DFT (PBEsol) run on BaSrCaTaO6 [Cm] (remark: doubtful: the cell and its end members may not have kept one structure) finished: enthalpy of mixing ΔH_mix from the C2/m end members Ba2CaTaO6 and Sr2CaTaO6 = 3.746 meV/atom